Simulation summary

r2SCAN+rVV10 run on a CuInP2S6-type monolayer of AgAlP2S6, relaxed from a polar start, dipole pointing up (remark: not checked against measurements; it has no polar well) finished: Ag-S distance for Ag with 6 neighbors = 2.74 Å, Al-S distance for Al with 6 neighbors = 2.46 Å